{"formula": "Ti2AlN", "sg": "P63/mmc", "case": "osmium interstitial defect (Os_{i})", "xc": "r²SCAN", "local magnetic moment on Os [Bohr magnetons]": 0, "defect relaxation volume [Å³]": 12.2, "closest Os-Al contact [Å]": 2.30, "closest Os-Ti contact [Å]": 2.58}